DFT results

Within PBE0-D3(BJ), the gas-phase reaction In(OAc)3 → In(OAc)2 + OAc is found to have a minimum In-O distance to the leaving ligand in the reactant of 2.193 angstrom, a d<sub>max</sub>(In-O) to the leaving ligand in the reactant of 2.196 angstrom, a total Wiberg-Mayer bond order to the leaving ligand of 0.73, a Bader charge of the leaving ligand in the reactant of -0.66 e and an electronic dissociation energy to frozen fragments of 410 kJ/mol.